Simulation summary

At the r²SCAN level, trigonal copper nickel oxide CuNi₂O₃ [P3₁21] shows a ΔE_f of -1.0 eV atom⁻¹.

According to r²SCAN, Na2AuSbS4 [I-42m] has a volume per atom of 26 Å³/atom.

At the HSE06 level, tetragonal intermetallic K₂Na₁₃Bi₅ [I4/mmm] shows a computed E_g of 0.2 eV.

According to r²SCAN, trigonal MoAl₅BC₃ [P3m1] has a crystal density of 3.92 g/cm^3, an E_hull (compound itself excluded from the hull) of 180 meV atom⁻¹, an energy of cohesion of 5.38 eV atom⁻¹ and a DOS at E_F of 0.06 per eV per atom.

At the r2SCANh level, cubic magnesium zinc sulfide Mg₃ZnS₄ [P4̄3m] shows a computed E_g of 4.2 eV.

According to r²SCAN, tetragonal intermetallic U₂Pt₂Sn [P4/mbm] (no spin) has a volume per atom of 21 Å³/atom.

At the r2SCAN+rVV10 level, hexagonal Cs₃BO₃ (cesium orthoborate) [P6₃/m] shows a crystal density of 4.73 g/cm^3 and an energy of cohesion of 4.53 eV atom⁻¹.

According to r²SCAN, tetragonal intermetallic Sc₂MgPt₂ [P4/mbm] has a total magnetic moment per atom of 0.0 μ_B/atom.

According to r²SCAN, tetragonal K₂CoSiO₄ [I4̄] has a ΔE_f of -2.2 eV atom⁻¹.

According to PBE, orthorhombic nickel hafnium tantalum oxide NiHfTa₂O₈ [Cmm2] has a maximum magnetic moment on an individual atom of 1.55 Bohr magnetons, a spontaneous magnetization of 0.00 T and a magnetic energy difference ΔE = E_other − E_FM (lowest-energy other order) of -12 meV per magnetic atom.

According to r²SCAN, CdCrO3(SO4) [P-1] has an elastic shear modulus of 10.1 GPa and a modulus of elasticity of 23 GPa.

According to HSE06, CaGa2P2 [P63/mmc] has a computed E_g of 0.8 eV.